First-principles data

## trigonal Fe2Ni [#164], (10-10) surface plane, 13.5 Å film
DFT-LDA results
WF: 4.66 eV